{"formula": "TiCl2 on Al-terminated Al3Ti(110)", "xc": "rev-vdW-DF2", "remark": "this method missed its lab check", "formation energy (against Ti(s), HCl(g) and H2(g)) [eV]": -3.61}
{"formula": "splitting of surface-bound Ta(NH2)Cl into surface-bound TaCl and NH2 on the nitrogen-terminated (10-11) face of the epsilon phase of TaN", "xc": "optB88-vdW//rev-vdW-DF2", "remark": "this method puts whole depositions too far uphill", "reaction energy (each species adsorbed separately) [eV]": -0.09}
{"formula": "scandium trialuminide", "sg": "Pm-3m", "case": "V_Al–Cl complex, 8 Al and 4 Sc around the chlorine atom", "xc": "r²SCAN+rVV10 on rescaled r²SCAN geometries", "remark": "not checked against measurements", "binding energy of interstitial Cl to the vacancy (positive if they attract, without zero-point energy) [eV]": 3.49, "binding energy of interstitial Cl to the vacancy (positive if they attract, with zero-point energy from r2SCAN) [eV]": 3.52}
{"formula": "clean NiSi(010) slab (Miller indices referred to the Pnma cell with b shortest)", "case": "surface Si atom (bonded to 4 Ni and Si, and to Ru of the adsorbate; 0.1 Å above the adsorbate-free surface's top heavy atom) beside reacted RuCp2 (rearranged), surface concentration Γ = 0.89 nm⁻²", "xc": "RPBE ΔSCF on r²SCAN+rVV10 geometries", "remark": "its lab check passed, but had no case like this; the thin slab distorts; the surface is metastable, as it has a lower form; other products may be lower", "core-level Si 2p3/2 binding energy (from the Fermi level, calibrated to one measured line) [eV]": 99.59, "core-level Si 2p3/2 binding-energy shift (relative to the substrate's own line) [eV]": -0.09}